Calculated properties

| Crystal | Space group | Functional | Average distance d_avg from Pt to the 6 nearest atoms [Å] | Average distance d_avg from Hf to the 6 nearest atoms [Å] |
|---|---|---|---|---|
| HfPtTe₄ | C2/m | PBE+D3(BJ) | 2.747 | 2.855 |